First-principles data

PBE0-D3(BJ)//ωB97X-D3(BJ) predicts that the gas-phase dissociation Mo(NtBu)(OH) → Mo(NtBu) + OH (remark: not checked against measurements; a ground state's spin is unsure) has a bond dissociation energy at 0 K of 5.21 eV.
scalar-relativistic Hartree-Fock predicts that an isolated pair of neutral Zr and Sn atoms (lowest electronic state found, relative to the separate atoms) (remark: not checked against measurements) has an E_int at R = 2.2 Å of 2.018 eV and an E_int at R = 2.4 Å of 0.364 eV.
rev-vdW-DF2 predicts that surface decomposition of C2H4* to CH2CH* + H* on the Si termination of NiSi2(111) has a carbon-hydrogen distance in the activated complex (bond being broken) of 1.72 Å, an abs(ν_imag) at the TS, rigid slab of 507 cm-1, a Q_ads^TS (Bader, net) of -1.62 e and a zero-point energy contribution to the forward activation barrier of -0.18 eV.
RPBE//r2SCAN+rVV10 predicts that Cl/Cu(110) with 5.6 Cl atoms nm⁻² adsorbed on the originally clean surface (A = 0.72 nm² per surface cell) (remark: r2SCAN+rVV10 missed its lab check on level shifts) has a φ of 5.73 eV and a ΔΦ relative to the unmodified surface of 1.43 eV.
rev-vdW-DF2 predicts that (CH3)3CNH2 adsorbed on Si-terminated Mo5Si3(110) has a smallest bond length between N of the adsorbate and Mo of the surface of 2.36 Å, a r_max(C–C), adsorbate-internal bonds of 1.54 Å and an intra-adsorbate C–N bond length of 1.52 Å.
r2SCAN+rVV10 predicts that the band of the C-C stretch of CH3 bonded to C (mixed with the N-C stretch of CH3 bonded to N; 2 modes per cell) at the reacting site after the step N-H* + Hf(NEtMe)4 → N-Hf(NEtMe)3* + HNEtMe on α-cristobalite SiO2(101) with 4.9 NH2 per nm² (1.6 nm² cell) (remark: such values missed their lab check in r2SCAN+rVV10; one of several forms of this termination; the product may have lower forms) has an intensity-weighted average harmonic wavenumber of 1022 cm-1.
B3LYP-D4/C-PCM gives aqueous Si-F hydrolysis on post-halogen-etch Si (Si(SiH3)3-F cluster) with H3O⁺ as the acid (microsolvated by 3 additional H2O, c(etchant) = 1 mol/L, direct path without an adduct) (remark: this method missed its lab check; a structure keeps a stray imaginary mode; rough, as its top isn't a saddle; probably too high, as the hydronium must stay beside the bond) a free energy difference at 25 °C between the two points that fix the ωB97M-V barrier (upper minus lower) of 95.0 kJ/mol.
transition-state theory on ωB97M(2)//PBE0-D3(BJ) gives the gas-phase reaction SbH2(iBu) → SbH + isobutane (remark: not checked against measurements; the products need a change of spin) a log10 of the high-pressure-limit unimolecular rate constant k∞ in s⁻¹ at 200 °C of -6.7, a log10 of the high-pressure-limit unimolecular rate constant k∞ in s⁻¹ at 300 °C of -3.2 and a log10 of the high-pressure-limit unimolecular rate constant k∞ in s⁻¹ at 400 °C of -0.8.
LAK on r2SCAN geometries predicts that an O atom (bonded to 1 In and 2 Zn; 3.26 Å from the defect) at an O vacancy holding two H (charge +2; as one H on metal and a hydroxyl; the missing O was bonded to 1 In, 1 Ga and 2 Zn; nearest metals Zn at 1.8 Å, Zn at 2.0 Å, Ga at 2.2 Å, In at 2.9 Å and Zn at 3.3 Å) in amorphous In-Ga-Zn oxide (In:Ga:Zn = 2:1:2) (remark: such values missed their lab check; a learned potential made the glass) has a ¹⁷O quadrupolar coupling constant C_Q of 3.73 MHz.
PBEsol + SOC + Landauer transport gives the Σ3 (112)[1-10] symmetric tilt grain boundary in fcc Ir (remark: the same calculation in r2SCAN missed its lab check) an AR of 0.606 fΩ m², a mean probability of electron backscattering at the interface of 53.6 % and a Landauer–Büttiker conductance per unit area of 0.8841 ×10¹⁵ S/m².
PBEsol predicts that ZrO2:(Al,Ta) in the polar Pca2₁ phase, on 6.25% and 6.25% of cation sites respectively (zero stress, single Zr28Al2Ta2O64 SQS, lowest-energy unconstrained switching path found, 32 f.u. reversed) (remark: not checked against measurements; the saddle is unconfirmed) has a transition-state energy for polarization switching, relative to the initial polar state of 14.4 meV per formula unit.
transition-state theory on r2SCAN+rVV10 gives one HCl molecule in organosilicate glass (SiCOH) with CH2 as a quarter of its bridges (modelled as Si32C16O48H32) (at one cell's bottleneck, in a ring of 10 Si, 3 C and 7 O atoms, centred 1.3 Å from the nearest atom of the undisturbed glass, closest contact H to O 1.71 Å) (remark: not checked against measurements; the glass is a bond-switching model; the top is approximate, as no saddle converged; uncertain by an order of magnitude or more; a real film may be far more permeable) a cell-specific log10 permeability (mol/(m s Pa), dilute gas, T = 200 °C) of -27.9 and a cell-specific log10 permeability (mol/(m s Pa), dilute gas, T = 400 °C) of -24.2.
transition-state theory on ωB97M(2)//PBE0-D3(BJ) gives the gas-phase reaction SiMe3(OEt) + H2O → SiMe3(OH) + EtOH (remark: not checked against measurements; the barrier from the reactants' complex may be much higher) a log10 of the pseudo-first-order rate constant in s⁻¹ at 100 Pa of co-reactant and 200 °C of -12.2, a log10 of the pseudo-first-order rate constant in s⁻¹ at 100 Pa of co-reactant and 300 °C of -9.8 and a log10 of the pseudo-first-order rate constant in s⁻¹ at 100 Pa of co-reactant and 400 °C of -8.0.
LDA on r2SCAN+rVV10 geometries predicts that a free-standing (111) film of 8 cation layers cut from polar orthorhombic (Pca21) HfO2 (polar axis c, bare) (remark: not checked against measurements; includes the effect of the field from its faces' net charge) has a surface excess energy per unit area relative to the parent crystal, averaged over both sides of 1.786 J m-2 and a ΔE vs. bulk monoclinic (P21/c) of 361.5 meV per cation.
ωB97M-V//r2SCAN+rVV10 gives CHF3 adsorbate on the (110) face of fluorinated rutile TiO2, 5.2 terminal F/nm² and 5.2 bridging F/nm² (coverage 0.87 × 10¹⁴ cm⁻², molecular state) (remark: not checked against measurements; depends on the slab's thickness; the surface is metastable, as it has a lower form) an E_ads (negative for stable adsorption) of -0.25 eV.
RPBE//rev-vdW-DF2 predicts that the reaction CHC(C)O* + O* → CC(C)O* + OH* on Ru(10-15) (remark: not checked against measurements) has an energy of reaction with all species adsorbed separately of 0.37 eV.